When the etch step CH3Cl(g) → CH3 (on 1 O) + Cl (on 1 Al), with the surface's O-Al and O-Al formed (CH3Cl breaking its C-Cl bond) on bare α-Al2O3(0001) (1.37 nm² cell) is calculated with RPBE//r²SCAN+rVV10 (remark: not checked against measurements), the E_ads before reaction (negative = bound) is -0.34 eV and the E(product) − E(separated reactants) is -1.02 eV.

When the etch step (*Ge)2Ge(OH)2 + H2O(g) → (*Ge)Ge(OH)3 + *GeH (H2O breaking the Ge-Ge back bond; once the site has reacted with 1 H2O) on Ge(111) with a single hydrogen atom chemisorbed on each first-layer germanium atom (in-plane cell area of 1.25 nm²) is calculated with r²SCAN+rVV10 (remark: not checked against measurements), the adsorption energy E_ads before reaction (negative = exothermic) is -0.49 eV and the E(product) − E(separated reactants) is 0.20 eV.

We ran r²SCAN+rVV10 on the reaction O-H* + InMe2(dmp) → O-InMe(dmp)* + CH4 (first ligand exchange; dmp = 3-dimethylaminopropyl) on low-cristobalite SiO2(101) carrying 4.9 single (Q³) SiOH groups per 100 Å² (simulation cell of area 1.63 nm²) (remark: not checked against measurements) and found that its adsorption energy E_ads of the reactant (negative = exothermic) is -0.85 eV, its net energy change from isolated reactants to isolated products is -1.74 eV, its E(separated products) − E(separated reactants) at the best site found is -2.04 eV and its pre-desorption reaction energy E_rxn (vs. separated reactants) is -1.48 eV.

When the ligand transfer O* + CCl4 → O-CCl3* + Cl*, which hands Cl to a top Ti atom (originally bonded to 5 O) on pristine anatase TiO2(101) (cell area 1.55 nm²) is calculated with r²SCAN+rVV10 (remark: not checked against measurements), the E_ads before reaction (negative = bound) is -0.60 eV and the E(product) − E(separated reactants) is -1.72 eV.

When the reaction N-SiH2(NHtBu)* + NH2 → N-SiH2(NH2)* + NHtBu (ligand's substitution by a radical; following N-H* + SiH2(NHtBu)2 → N-SiH2(NHtBu)* + tBuNH2; the grafted Si is bonded to one NH of the surface) on NH2/NH-terminated β-Si3N4(0001) (6.0 NH2 nm⁻², 6.0 NH nm⁻²) (surface supercell of 1.50 nm²) is calculated with HSE06-D3(BJ)//r²SCAN+rVV10 with a ωB97M-V cluster correction (remark: not checked against measurements; the surface has already gained unpaired spins), the E_ads before reaction (negative = bound) is -0.08 eV.

We ran ωB97M-V//r²SCAN+rVV10 on the reaction H2O(g) + Cl* → OH* + HCl(g) (exchange with a surface group; the molecule's H atom bonds to the surface group's Cl atom, and the rest of the molecule stays on the surface) at a surface Ga atom on (0001) surface of GaN, hydrogen-terminated away from the reaction site (3/4 ML H, with an H-terminated Ga neighbour, 1.05 nm² supercell) (remark: not checked against measurements) and found that its E_ads before reaction (negative = bound) is -1.61 eV and its E(separated products) − E(separated reactants) is 0.87 eV.

We ran HSE06-D3(BJ)//r²SCAN+rVV10 on the reaction Si-H* + AlMe2Cl → Si-Me* + AlHMeCl (ligand's swap with surface hydrogen) on dimerized silicon (100)-(2×1) with one Si–H bond per dimer atom (simulation cell of area 1.18 nm²) (remark: not checked against measurements) and found that its adsorption energy E_ads of the reactant (negative = exothermic) is -0.71 eV, its net energy change from isolated reactants to isolated products is 0.01 eV, its pre-desorption reaction energy E_rxn (vs. separated reactants) is -0.64 eV and its desorption energy of the gaseous byproduct is 0.65 eV.

We ran rev-vdW-DF2//r²SCAN+rVV10 on the etch step CCl4(g) → CCl3 (on 1 Ir) + Cl (on 1 Ir), where the CCl3 is held only through its Cl, with no bond from its C to the surface (CCl4 breaking its C-Cl bond) on bare (110) facet of IrO2 (cell area 1.20 nm²) (remark: not checked against measurements) and found that its E_ads before reaction (negative = bound) is -1.63 eV.

We ran RPBE//r²SCAN+rVV10 on the reaction O-Ti(NMe2)3* + H2O → O-Ti(NMe2)2(OH)* + HNMe2 (co-reactant's ligand exchange; following O-H* + Ti(NMe2)4 → O-Ti(NMe2)3* + HNMe2; the grafted Ti is bonded to two O of the surface) on hydroxylated monoclinic ZrO2(-111), with 4.5 bridging OH per nm² (simulation cell of area 1.33 nm²) (remark: not checked against measurements) and found that its adsorption energy E_ads of the reactant (negative = exothermic) is -0.48 eV, its net energy change from isolated reactants to isolated products is -0.83 eV, its E(separated products) − E(separated reactants) at the best site found is -1.47 eV and its pre-desorption reaction energy E_rxn (vs. separated reactants) is 0.30 eV.

We ran rev-vdW-DF2//r²SCAN+rVV10 on the etch step *HfBr + HBr(g) → *HfBr-Br + H (on 1 O), where Br is shared with Hf (HBr splitting its H-Br bond; once the site has reacted with 1 HBr) on clean (-111) facet of m-HfO2 (cell area 1.31 nm²) (remark: not checked against measurements) and found that its E_ads before reaction (negative = bound) is -0.68 eV.

We ran ωB97M-V//r²SCAN+rVV10 on the reaction AsH3(g) → AsH2* + H* (dissociative adsorption; AsH2 goes to the Al atom and H to the As atom) at two bonded surface atoms (bare Al and bare As) on clean GaAs (110) facet (surface supercell of 1.35 nm²) (remark: not checked against measurements) and found that its E_ads before reaction (negative = bound) is -0.82 eV, its energy of the product relative to the separated reactants is -0.34 eV and its reaction energy at the most stable site found, from separated reactants to product is -0.93 eV.

When the reaction H2S → SH* + H* (dissociative adsorption) on bare InAs(110) (1.57 nm² cell) is calculated with ωB97M-V//r²SCAN+rVV10 (remark: not checked against measurements), the E_ads before reaction (negative = bound) is -0.73 eV, the energy of the product relative to the separated reactants is 0.17 eV and the reaction energy at the most stable site found, from separated reactants to product is -0.86 eV.